clean RuAl(110), O atom (bonded to C and Si, and to Ru of the surface) of intact adsorbed Si(OEt)4, coverage = 1.00/nm2; r2SCAN+rVV10 (remark: at best metastable, as a reacted form is lower); O-C bond distance: 1.43 Å; O-Si bond distance: 1.72 Å; distance from adsorbate O to the bonded surface Ru atom: 2.23 Å; Δz above the uppermost heavy atom of the adsorbate-free surface: 2.3 Å
TiO2 with an amorphous structure, reaction Ti-O + H2 → Ti-H + H-O of one molecule with one Ti-O bond, mean from a sample of 3 typical bonds; rev-vdW-DF2 on r2SCAN+rVV10 geometries (remark: the same calculation in r2SCAN+rVV10 missed its lab check on reaction energies; a learned potential made the glass; the search is unsure in glasses with a metal; reducing the cations instead may be far more favourable; at some sites the attacked bond doesn't fully break; at some sites it includes a lasting rearrangement of the glass); E(product) − E(empty glass) − E(free molecule): 1.61 eV
amorphous Al2O3 with 7.2 OH per nm², WF6 adsorbed on a full inhibitor layer of aniline (bound by aniline + OH* → C6H6N* + H2O; 4.5 per nm²), less one molecule per cell,, 1.11 nm² cell; transition-state theory on HSE06-D3(BJ)//r2SCAN+rVV10 (remark: not checked against measurements; one patch of a glass that a learned potential made; the slab has a lower form; with estimated vibrations); k_B T² d ln k_des/dT for molecular desorption at 400 °C: 0.63 eV; base-10 logarithm of the rate constant for desorption of the intact molecule in s⁻¹ at 250 °C: 11.7; base-10 logarithm of the rate constant for desorption of the intact molecule in s⁻¹ at 400 °C: 13.0
surface reaction CH3N(CH3)CHCHN(CH3)CH3* → CH3N(CH2)CHCHN(CH3)CH3* + H* on the Ni-terminated δ-Ni2Si(100) surface (axes b < a < c); RPBE//rev-vdW-DF2 (remark: not checked against measurements); ΔE_rxn (species adsorbed separately): 0.15 eV